Computed values

Interstitial H next to interstitial H in α-SnO in P4/nmm (charge 0, C4v symmetry, local vibrational mode: the highest of 3, mainly a stretch of H-H) was studied in RPBE at r2SCAN's lattice, where its ω_harm equals 4041 1/cm.
Within HSE06 on r2SCAN geometries, 3C-SiC (F-43m) with Be on 3.12% of the Si sites (1.5×10²¹ cm⁻³) (periodic array of neutral dopants, at the undoped r2SCAN lattice, site symmetry 3m, no spin-orbit coupling) (remark: not checked against measurements; another form is close in energy, and other methods may prefer it; its carriers are neither clearly free nor bound) is found to have a doping-induced conduction band edge shift (aligned at the host cores) of 0.138 eV, a conduction-band-edge spectral weight after doping of 99 % and a fraction of the conduction band edge state on beryllium of 0.7 %.
Within PBEsol, Sr-doped polar orthorhombic ZrO₂ (Pca2₁) with Sr on 6.25% of cation sites and charge-compensating vacancies on 3.12% of O sites ((001) epitaxial film, +2% biaxial strain, alloy modeled by one Zr₃₀Sr₂O₆₂ SQS, polarization reversal of 32 formula units along the lowest path found without constraints) (remark: not checked against measurements) is found to have a polarization switching barrier of 28.9 meV per formula unit.
O on N's site with added H near the interface of Si3N4 on the polar faces of GaN (6.0 Å deep in GaN, interface 2, N-face (0001̄) GaN/Si₃N₄) was studied in r2SCAN (remark: one site in one model; a metastable level in HSE06; the same calculation in HSE06 missed its lab check), where its +1/0 CTL relative to the GaN VBM equals 0.72 eV.
The reaction Sn-O + H2 → Sn-H + H-O of one molecule with one Sn-O bond in SnO₂ (amorphous) (at one typical bond) was studied in PBE0-D3(BJ) on r2SCAN+rVV10 geometries (remark: the same calculation in r2SCAN+rVV10 missed its lab check on reaction energies; a learned potential made the glass; the search is unsure in glasses with a metal; reducing the cations instead may be far more favourable; many such bonds gave no path; the attacked bond doesn't fully break), where its reaction energy relative to the gas-phase molecule and the pristine glass (negative = exothermic) equals 1.05 eV.
Within HSE06, a defect pair of substitutional nitrogen on the oxygen site and substitutional nitrogen on the oxygen site in tetragonal GeO₂ (charge 0, spin 1, about C2h symmetry, nucleus: O with 3 Ge at 1.88 to 1.92 Å, 2.69 Å from the atom with the most spin, mean of 4 alike) is found to have an a_iso(¹⁷O) of -3.30 MHz, a ¹⁷O dipolar hyperfine coupling T (A∥ = a_iso + 2T) of -1.73 MHz, a ¹⁷O nuclear quadrupole coupling e²Qq/h of 7.85 MHz, an asymmetry parameter η of 0.06, a spin-up minus spin-down electron count in the atom's Voronoi cell of 0.018 electrons and a spin-up minus spin-down s occupation in the atom's PAW sphere of 0.001 electrons.
a Ge DB backed by three O atoms near the Ge(001)/GeO₂ interface (3.7 Å into the amorphous GeO2 from interface 2, total charge 0, reaction: Ge• + H2O → Ge-OH + H) was studied in r2SCAN + harmonic transition-state theory (remark: one path at one site in one model; the released atom ends up bonded, not free; only H's modes are counted; no tunnelling; not checked against measurements), where its reverse-rate isotope ratio, H over D, at T = 125 °C equals 2.3 and its reverse-rate isotope ratio, H over D, at T = 400 °C equals 1.8.
Within LAK on r2SCAN geometries, an O atom (bonded to 2 Ga and 1 Zn; 3.11 Å from the defect) at an O vacancy holding two H (charge +2; as one H on metal and a hydroxyl; the missing O was bonded to 2 In and 2 Zn; nearest metals In at 2.1 Å, In at 2.2 Å, Zn at 2.6 Å, Zn at 3.1 Å and Zn at 3.2 Å) in amorphous 2:1:3 indium-gallium-zinc oxide (remark: such values missed their lab check; a learned potential made the glass) is found to have a ¹⁷O C_Q of 4.65 MHz.
the product complex of the gas-phase silylation SnCl2 + Si2Cl6 → Sn(SiCl3)Cl + SiCl4 (singlet) was studied in ωB97X-D3(BJ), where its scissile Sn–Cl bond distance equals 3.66 Å, its Mayer bond order of the Sn–Cl bond broken in the reaction equals 0.04, its Si···Si separation for the bond broken by the reaction equals 4.35 Å, its Mayer BO for the Si-Si bond that undergoes cleavage equals 0.00, its d(Sn–Si) for the bond formed by the reaction equals 2.63 Å and its Mayer bond order of the new Sn–Si bond made by the reaction equals 0.88.
The reaction Al-N-H* + SiH2Cl2 → Al-N-SiH2Cl* + HCl (next cycle's ligand exchange; following N-H* + AlMe3 → N-AlMe2* + CH4 and then N-AlMe2* + NH3 → N-AlMe(NH2)* + CH4 and then N-AlMe(NH2)* + NH3 → N-Al(NH2)2* + CH4; the grafted Al is bonded to one N and two NH2 of the surface) on β-Si₃N₄(0001) slab with 6.0 NH₂ and 6.0 NH surface sites per nm² (simulation box cross-sectional area: 1.50 nm2) was studied in rev-vdW-DF2//r2SCAN+rVV10 (remark: r2SCAN+rVV10 missed its lab check on barriers), where its energy barrier relative to the adsorbed reactants equals 0.47 eV, its energy of the transition state with respect to the infinitely separated reactants equals -0.82 eV, its reverse barrier height measured from the adsorbed product state equals 0.03 eV and its maximum rise in energy from any state to a later one on the full reaction and desorption profile equals 1.19 eV.
Within HSE06, a tantalum interstitial in corundum (Al₂O₃) (charge 0, spin 1/2, about C1 symmetry, nucleus: Al with 5 O at 1.78 to 2.06 Å, 2.31 Å from the atom with the most spin) is found to have a ²⁷Al CQ of -11.9 MHz, an asymmetry parameter η of 0.57, a spin-up minus spin-down electron count in the atom's Voronoi cell of 0.014 electrons, a spin-up minus spin-down s occupation in the atom's PAW sphere of -0.002 electrons and a d contribution to the site's PAW-sphere spin magnetisation of 0.003 electrons.
Within PBEsol on HSE06 geometries, substitutional nickel on the lanthanum site in A-type La₂O₃ (charge +1, spin 2, about Cs symmetry, nucleus: La with 7 O at 2.32 to 2.68 Å, 5.97 Å from the atom with the most spin) (remark: hardly checked against measurements for such a metal; a lower, rearranged state exists; the isotropic part lacks core polarization) is found to have a ¹³⁹La Fermi contact hyperfine coupling of -2.77 MHz and an anisotropic HF constant b of ¹³⁹La (defined by A∥ = a + 2b) of 4.64 MHz.
Within harmonic transition-state theory on optB88-vdW//rev-vdW-DF2, the N-transfer step from adsorbed NH₂N to the Rh(100) surface, NH₂N* → NH₂* + N* (remark: the same calculation in rev-vdW-DF2 missed its lab check on barriers) is found to have a log10 k_fwd (s⁻¹) at 200 °C of 6.1, a log10 k_fwd (s⁻¹) at 300 °C of 7.2, a log10 k_fwd (s⁻¹) at 400 °C of 7.9 and a log10(k_rev/s⁻¹) at 300 °C, per site at unit coverages of -4.7.
Within rev-vdW-DF2, Si₃H₈* + Br* -> SiH₃SiH₂SiH₂* + HBr* on Si/Ti-terminated C54 TiSi₂ (131) (lattice parameters a < b < c) (remark: this method missed its lab check; the saddle has no imaginary mode on a rigid slab; close to its periodic image, so may depend on the cell's size) is found to have an activation energy relative to the separately adsorbed reactants of 2.11 eV.
Within LC-ωPBE-D3(BJ)/SMD//B3LYP-D4, the Si–N bond-breaking reaction between OH⁻ and SiF₂-NH in the Si3N4 model ring SiF₂NH(SiH₂NH)₃ under aqueous conditions (3 additional explicit H₂O, etchant at 1 mol L⁻¹, associative reaction path) (remark: this method missed its lab check) is found to have a G_rel of the product complex (25 °C, reference: infinitely separated reactants) of -61.6 kJ mol⁻¹.
GaSb in F-43m (in biaxial tension in (111), equal strains in the plane, free along its normal) was studied in RPBE, where its mean in-plane Cauchy stress at a biaxial strain of 0.8% equals 0.73 GPa, its mean in-plane Cauchy stress at a biaxial strain of 2% equals 1.74 GPa, its mean in-plane Cauchy stress at a biaxial strain of 4% equals 3.18 GPa, its mean in-plane Cauchy stress at a biaxial strain of 6% equals 4.31 GPa, its mean in-plane Cauchy stress at a biaxial strain of 8% equals 5.18 GPa and its mean in-plane Cauchy stress at a biaxial strain of 10% equals 5.85 GPa.
A defect pair of a hydrogen interstitial and an aluminum vacancy in cubic AlAs (charge 0, C3v symmetry, atom: the defect's H, with 1 As as neighbours) was studied in r2SCAN (remark: the ground state's spin is unsure), where its single-atom spring constant k_max along the stiffest direction with all other atoms clamped equals 18.0 eV/Å², its self-force constant along the middle principal axis with the rest of the lattice frozen equals 1.11 eV/Å², its smallest eigenvalue of the on-site force-constant matrix with all other atoms held fixed equals 1.11 eV/Å² and its harmonic zero-point energy difference (H minus D) equals 59 meV.
Within r2SCAN+rVV10, a C atom (bonded to H and 2 C; one of 3 alike) of intact adsorbed pyridine on fluorinated wurtzite ZnO(10-10), with 11.9 F per nm² (coverage 0.75 per nm²) (remark: the surface is metastable, as it has a lower form; a bond of the surface opens) is found to have a d(C–H) of 1.08 Å, a C-C bond length (min) of 1.38 Å, a maximum C–C bond length of 1.39 Å and a height above the topmost non-hydrogen atom of the adsorbate-free surface of 2.4 Å.
gaseous Zn(OSiMe3)2 (name: bis(trimethylsiloxo)zinc) was studied in binary-encounter-Bethe (BEB) theory on G0W0 levels//ωB97X-D3(BJ) (remark: not checked against measurements), where its E(σ_max) for electron-impact ionization equals 76 eV.
Within r2SCAN+rVV10, the reaction Te-O + NH3 → Te-NH2 + H-O of one molecule with one Te-O bond in TeO₂ (amorphous) (attack at the Te of one TeO4 unit, 1.99 Å bond taken as typical, leaving O shared by 2 Te with a bridging angle of 126°) (remark: not checked against measurements; a learned potential made the glass) is found to have an energy of the unreacted molecule adjacent to the bond vs. the isolated molecule and guest-free glass of -0.27 eV.
SiH2(NHtBu)2 adsorbed on bare rutile TiO2(110) (molecular adsorption, coverage 0.65 nm⁻²) was studied in r2SCAN+rVV10 (remark: at best metastable, as a reacted form is lower in r2SCAN+rVV10), where its min. d(N–Ti), adsorbate N to surface Ti equals 2.37 Å, its shortest hydrogen bond donated by the adsorbate's N-H group, H···O distance equals 1.98 Å, its maximum change in Si–N bond length upon adsorption equals 0.078 Å, its maximum change in C–N bond length upon adsorption equals 0.075 Å and its maximum change in N–H bond length upon adsorption equals 0.021 Å.
The band of the antisymmetric deformation of CH3 bonded to Si (mixed with the umbrella of CH3 bonded to N; 6 modes per cell) at the reacting site after the step SiMe3(NMe2) → SiMe3* + NMe2* on clean Cu(110) surface (computational cell 1.1 nm² in area) was studied in r2SCAN+rVV10 (remark: such values missed their lab check in r2SCAN+rVV10; the product may have lower forms), where its lowest harmonic frequency in the band equals 1413 1/cm and its upper end of the band's harmonic frequency range equals 1443 1/cm.
Within r2SCAN ΔSCF on r2SCAN+rVV10 geometries, a C atom (bonded to 2 H, N and C; one of 4 alike) of intact adsorbed Hf(NEtMe)4 on a-InGaZnO₄ functionalized with OH at 6.9 groups/nm² (surface coverage 0.43 nm⁻²) (remark: its lab check passed, but had no case like this; one small patch, and a learned potential made the glass; the surface is metastable, as it has a lower form; at best metastable, as a reacted form is lower) is found to have an EB(C 1s) (adsorbate-free surface E_vac = 0, calibrated to one experimental line) of 290.24 eV.
Σ5 (210)[001] STGB self-diffusion in fcc Ir was studied in RPBE (remark: the same calculation in r2SCAN missed its lab check), where its diffusion activation energy along [001], including any defect formation equals 2.44 eV, its diffusion activation energy along [12̄0], including any defect formation equals 2.71 eV and its change in diffusion activation energy from bulk to boundary (direction of lowest activation energy) equals -1.63 eV.
gaseous TaF4(NiPr2) (name: (diisopropylamido)tetrafluorotantalum) was studied in B2GP-PLYP-D3(BJ)//ωB97X-D3(BJ) (remark: not checked against measurements; the ion is at best metastable), where its adiabatic ionisation potential (AIP) equals 8.50 eV.
Substitutional osmium on the carbon site in ZrC in Fm3̄m was studied in optB86b-vdW on r2SCAN geometries (remark: not checked against measurements), where its defect formation energy of dissolved Os, carbon chemical potential from diamond, Os from its bulk equals 7.22 eV.
The band of the Si-O stretch of OH bonded to Si (mixed with the motion of the slab's own bonds; bend of OH bonded to Si; the higher in wavenumber of 2 such; one mode per cell) at the reacting site after the step O-H* + O-Si(nPr)Cl2* → (O)2Si(nPr)Cl* + HCl (earlier: Si(nPr)Cl3 binds at O-H and loses Cl as HCl) on SiO₂ (amorphous, surface OH: 4.1 nm⁻²) (computational cell 1.5 nm² in area) was studied in r2SCAN+rVV10 (remark: one small patch, and a learned potential made the glass; the product may have lower forms), where its average length of the bonds undergoing the stretching vibration equals 1.600 Å, its Cartesian spring constant between the bonded atoms along the internuclear axis equals 31.3 eV/Å² and its participation of the named motion in the band equals 55 %.
Within r2SCAN, one argon atom introduced into the amorphous Ta₃₆Si₁₄N₅₀ structure (in one cell, at the highest saddle of the easiest endless path, with nearby atoms N 2.45, N 2.46, Ta 2.52, N 2.54, N 2.56, Ta 2.58, Ta 2.64, Ta 3.09 Å away) (remark: a learned potential made the glass) is found to have a net Bader charge of the argon atom of -0.09 e, a rough estimate of the partial volume of argon of 25.3 Å^3 and a max. displacement u_max of the host atoms (reached by Ta) of 1.30 Å.
Within r2SCAN+rVV10 with HSE06 band edges + a hydrogenic model with r2SCAN's band mass, substitutional titanium on the bismuth site in rhombohedral Bi₂Se₃ (remark: spin-orbit coupling matters here, and is left out; less sure for a partly filled d or f shell; this method missed its lab check) is found to have a (1+/0) donor level above the valence band of 0.81 eV and a (1+/0) donor level below the conduction band of 0.00 eV.
Substitutional magnesium on the indium site in ordered In₀.₂₅Al₀.₇₅As in P4̄3m (chemically ordered alloy) was studied in DD-RSH-CAM (remark: this method missed its lab check), where its highest stable charge state equals 0.00 e and its lower end of the stable charge-state range equals -1 e.
Within HSE06, an O vacancy near the interface of nitrided SiO2 on 4H-SiC(11-20) (5.3 Å into the amorphous SiO2 from interface 1, at a site bonded to 2 Si) (remark: one site in one model; this method missed its lab check) is found to have a U_eff (q = +1) of -1.01 eV.
An In atom (with a share of the trapped electrons; neighbours O at 2.14, 2.19, 2.22 and 2.32 Å; nearest metal In at 2.96 Å; 2.68 Å from the defect) at interstitial H (charge -1; as a hydroxyl; nearest metals Ga at 2.4 Å, In at 2.6 Å, In at 2.7 Å, In at 2.8 Å and In at 2.9 Å) in amorphous InGaO_x (In/Ga = 3/1) was studied in r2SCAN (remark: such values missed their lab check, which had only other elements; a learned potential made the glass; metals trap two of the electrons, and in HSE06 such forms are almost never as stable as charge +1; includes a lasting rearrangement of the glass; the sign means little, as η is near 1), where its nuclear quadrupole interaction constant C_Q(¹¹⁵In) equals 269 MHz and its electric field gradient asymmetry parameter equals 0.83.